DFT results

With HSE06, we obtain for a vacant As site near the interface of Al$_{2}$O$_{3}$ with As-terminated In$_{0.5}$Ga$_{0.5}$As(001) (6.8 Å deep in In$_{0.5}$Ga$_{0.5}$As, measured from interface 1 (upper As-terminated (001) face of In$_{0.5}$Ga$_{0.5}$As against Al$_{2}$O$_{3}$), 2 Ga + 2 In neighbours) (remark: one site in one model; one charge is only metastable; this method missed its lab check) a transition level above valence band of In0.5Ga0.5As (+3/+1) of -0.24 eV, a transition level below conduction band of In0.5Ga0.5As (+3/+1) of 0.76 eV, a transition level above valence band of amorphous Al2O3 (+3/+1) of 3.82 eV, a transition level below conduction band of amorphous Al2O3 (+3/+1) of 1.62 eV, a transition level above valence band of In0.5Ga0.5As (+2/+1) of -0.55 eV and a transition level below conduction band of In0.5Ga0.5As (+2/+1) of 1.07 eV.